Computed values

Crystal	Space group	Functional	Result
Tl3MnCr2S6	C2/m	r²SCAN	average Tl Bader charge 0.59 e; average Mn Bader charge 1.34 e; average Cr Bader charge 1.41 e; average S Bader charge -0.99 e
FeCo2Rh9	P4/mmm	r²SCAN	average Fe Bader charge 0.79 e; average Co Bader charge 0.52 e; average Rh Bader charge -0.20 e
La2NiAu3Ga4	P-4m2	r²SCAN	average La Bader charge 1.64 e; average Ni Bader charge -0.41 e; average Au Bader charge -1.26 e; average Ga Bader charge 0.23 e
LaHfSe3	C2/m	r²SCAN+rVV10	average La Bader charge 1.70 e; average Hf Bader charge 1.93 e; average Se Bader charge -1.21 e
Mg3BiN	Pm-3m	r²SCAN	average Mg Bader charge 1.65 e; average Bi Bader charge -2.43 e; average N Bader charge -2.53 e
MgHfIr2	Fm-3m	r²SCAN	average Mg Bader charge 1.62 e; average Hf Bader charge 1.82 e; average Ir Bader charge -1.72 e
Cu5Al2Si	Pbam	r²SCAN	average Cu Bader charge -0.54 e; average Al Bader charge 1.70 e; average Si Bader charge -0.73 e
LiPaTa2O8	C2/m	r²SCAN	average Li Bader charge 0.92 e; average Pa Bader charge 3.03 e; average Ta Bader charge 3.02 e; average O Bader charge -1.25 e
Nb4MoMn5	P4/mmm	r²SCAN	average Nb Bader charge 0.66 e; average Mo Bader charge -0.09 e; average Mn Bader charge -0.51 e
La3MnInS7	P63	r²SCAN	average La Bader charge 1.96 e; average Mn Bader charge 1.22 e; average In Bader charge 1.33 e; average S Bader charge -1.20 e
Cu2ZnMnS4	I-42m	r²SCAN	average Cu Bader charge 0.65 e; average Zn Bader charge 0.95 e; average Mn Bader charge 1.24 e; average S Bader charge -0.87 e
TcC5O5Br	Pnma	r²SCAN+rVV10	average Tc Bader charge 1.25 e; average C Bader charge 1.04 e; average O Bader charge -1.17 e; average Br Bader charge -0.56 e